| compound | space group | method | bulk modulus B [GPa] |
|---|---|---|---|
| orthorhombic barium yttrium oxide | #62 | DFT-r2SCAN | 125 |